First-principles data

| Formula | Symmetry | System | Functional | Result |
|---|---|---|---|---|
| HfFeNiSi2 | I-4m2 | -2.4% uniaxial strain along [001] | PET-OMat-S (machine-learned potential) | strain energy per atom 5.248 meV atom⁻¹; uniaxial stress σ (positive in tension) -5.221 GPa |
| Ti-Pt compound Ti₃Pt₄ | I4/mmm | on the lattice of Ti3Cu4 | AM05 | near-Fermi-level density of states (DOS, window half-width ≈ 0.2 eV) 0.750 states/eV per atom |
| BeCdSeTe | Pmm2 | - | HSE | volume 25.3 Å³ per atom |
| LaCoH6 | R-3m | - | GGA-PBEsol | static k value 28.3 |
| Pb₅Si₃ (lead silicide) | Cm | - | rev-vdW-DF2 | ΔEf 0.49 eV per atom |
| Ti-Zr compound Ti₃Zr | Pmm2 | - | HSE | near-Fermi-level density of states (DOS, window half-width ≈ 0.2 eV) 0.607 states/eV per atom; Fermi-surface average of vF 4.111 10⁵ m/s |
| Z-phase TaCrN | P4/nmm | - | OFR2 | ΔEf -0.90 eV per atom |
| Mg2NH | R-3m | - | DFT-LDA | ΔEf -0.76 eV per atom |